* F-43m 3C-SiC with 1.56% Sn occupancy of the C site (7.6×10²⁰ cm⁻³), periodic charge-neutral doping, pristine r2SCAN lattice constants, SOC not included: HSE06 on r2SCAN geometries (remark: not checked against measurements) doping-induced shift of the lowest sublevel of the split valence band edge -0.138 eV, lowest-sublevel spectral weight of the split valence band edge E$_v$ 83 %, change in energy with doping of the next-to-lowest level arising from valence band edge splitting 1.083 eV, spectral weight carried by the second-lowest component of the split valence band maximum 13 %
* elementary step Mo(NH)(OH)Cl$_2$* → Mo(NH)Cl$_2$* + OH* on the Mo/N termination of β-Mo$_2$N(001): rev-vdW-DF2 (remark: the program warned about an electronic state) stretched Mo-O bond length in the TS geometry (bond breaking) 3.16 Å, imaginary frequency of the transition state (magnitude, rigid slab) 166 cm^-1, Bader charge on the adsorbate in the transition state (net) -1.40 e, change in forward activation energy on including zero-point energy -0.04 eV
* uncovered (0001) face of ruthenium, C atom (in C13H17HfO; bonded to 3 H and C; C-C 1.47 Å) of reacted Hf(MeCp)2Me(OMe) (split into C13H17HfO (on Ru) and CH3 (on Ru)), 0.63 nm⁻² coverage: PBEsol ΔSCF on r2SCAN+rVV10 geometries (remark: its lab check passed, but had no case like this; other products may be lower) C 1s core-electron binding energy (CEBE) from E$_F$ on a scale anchored to one measured line 284.66 eV
* orthorhombic Hf$_{0.5}$Zr$_{0.5}$O$_2$ slab between the (111) surfaces of two TiN electrodes, with a further 5.6 O atoms per square nanometre, O atom (bonded to 3 Ti at 2.17 to 2.27 Å and 2 Zr at 2.18 to 2.43 Å; 3.3 Å from the defect's centre; 1.4 Å outside the electrode's outer plane that the polarization points away from) at Cl on O's site (1.6 Å into the orthorhombic Hf0.5Zr0.5O2 from the electrode's outer plane that the polarization points away from) in a stack: LAK ΔSCF on r2SCAN geometries (remark: atoms' shifts narrowly missed their lab check; one small model of the interface; the oxide has a head-to-head domain wall; the shift's zero is unsure by a few tenths of an eV) core-level O 1s binding-energy shift (relative to the mean line 3 to 5.5 Å from the metal in the orthorhombic Hf0.5Zr0.5O2 without the defect) -0.16 eV
* orthorhombic-phase (100) Hf$_{0.5}$Zr$_{0.5}$O$_2$ on top of a-Al$_2$O$_3$, Hf atom (bonded to 7 O at 2.02 to 2.28 Å; 6.4 Å into the orthorhombic Hf0.5Zr0.5O2 from the interface) in a stack: r2SCAN ΔSCF on HSE06 geometries (remark: atoms' shifts narrowly missed their lab check; one small model of the interface; the alloy is an ordered stand-in; the frozen core made Hf's shifts 21% too large in test molecules) Hf 4f BE shift (vs. mean line inside orthorhombic Hf$_{0.5}$Zr$_{0.5}$O$_2$) -0.06 eV
* the gas-phase dissociative ionization e⁻ + MoO2Cl2(OMe2) → MoOCl2(OMe2)⁺ + O + 2 e⁻: PBE0-D3(BJ)//ωB97X-D3(BJ) (remark: not checked against measurements) reaction threshold energy from thermochemistry at 0 K 12.85 eV
* dissociation of SiI$_3$N(C(CH$_3$)(NCH(CH$_3$)$_2$))(CH(CH$_3$)$_2$)* into SiI$_2$N(C(CH$_3$)(NCH(CH$_3$)$_2$))(CH(CH$_3$)$_2$)* and I* on Co/Si-terminated CoSi(100): rev-vdW-DF2 (remark: this method missed its lab check; an adsorbate has partly split; a lower, chelated state may have been missed; only an estimate, as no saddle converged) activation barrier relative to the adsorbed reactant 0.11 eV
* gas-phase reaction HN(CH3)2 + SiF(OSiH3)3 → HF + Si(OSiH3)3(N(CH3)2), second reactant: a molecular model of a fluoride; surface modeled: silica: r2SCAN-D4//ωB97X-D3(BJ) (remark: not checked against measurements; the saddle lies below the separated products) activation enthalpy ΔH‡ at 298 K for the singlet pathway from isolated reactants 50.1 kJ/mol